First-principles data

r2SCAN gives LaAg5In2 (space group R-3m) an E_form of -0.19 eV atom⁻¹.
r²SCAN+rVV10 predicts that Ti3NbP5 (space group P21/m) has an E_form of -0.99 eV atom⁻¹.
r²SCAN+rVV10 predicts that V5La2Sb3 (space group R-3m) has an E_form of -0.67 eV atom⁻¹.
r2SCAN gives V6Ti2LaSr7O24 (space group P4mm) an E_form of -3.18 eV atom⁻¹.
r2SCAN gives sodium ferrite (space group P31c) an E_form of -1.71 eV atom⁻¹. In experiments on Na2Fe2O4 (phase not stated), the formation enthalpy is -1330.5 kJ/mol (298 K).
r2SCAN predicts that AlPtLa (space group P-6m2) has an E_form of -1.03 eV atom⁻¹.
r²SCAN+rVV10 predicts that TaFe3Se5 (space group P-1) has an E_form of -0.54 eV atom⁻¹.
r²SCAN+rVV10 predicts that Mo3V4O19 (space group P21/m) has an E_form of -2.29 eV atom⁻¹.
r2SCAN gives MoZn2O5 (space group Pnma) an E_form of -1.81 eV atom⁻¹.
r²SCAN+rVV10 gives ZnCdNi (space group Imma) an E_form of -0.12 eV atom⁻¹.
r2SCAN gives Mn3BaS4 (space group Pbcm) an E_form of -1.43 eV atom⁻¹.
r2SCAN gives Be2B2O5 (space group Cmc21) an E_form of -2.68 eV atom⁻¹.
r2SCAN gives HoMnFeCP (space group C2/m) an E_form of -0.67 eV atom⁻¹.
r2SCAN gives InNi3Co2 (space group Cm) an E_form of -0.05 eV atom⁻¹.
r2SCAN predicts that TiMg2S4 (space group Cmmm) has an E_form of -1.57 eV atom⁻¹.
r2SCAN gives CsLiSi2 (space group Fd-3m) an E_form of -0.17 eV atom⁻¹.
r2SCAN gives Rh2CoZr (space group P4/mmm) an E_form of -0.57 eV atom⁻¹.
r2SCAN predicts that OsYTl2O7 (space group Cmmm) has an E_form of -1.63 eV atom⁻¹.
r²SCAN+rVV10 predicts that Zn4As2Se (space group P-4) has an E_form of -0.36 eV atom⁻¹.
r2SCAN gives Ga2MgSiP4 (space group I-42m) an E_form of -0.51 eV atom⁻¹.
r2SCAN predicts that Zn2Fe4Ba3As4P2 (space group I4/mmm) has an E_form of -0.76 eV atom⁻¹.
r²SCAN+rVV10 gives Cu2Hg2SnSe5 (space group P21212) an E_form of -0.30 eV atom⁻¹.
r2SCAN predicts that Mg3V2O8 (space group Cmce) has an E_form of -2.84 eV atom⁻¹.
r2SCAN predicts that TiHfScMgO6 (space group R3) has an E_form of -3.43 eV atom⁻¹.